rSCAN gives tetragonal Sr2PbNbO6 (P4/mmm) a volume of 14.9 Å³/atom.
DFT-r2SCAN predicts that rhombohedral LiAu2PbSn2 (R3m) has a volume of 24.1 Å³/atom.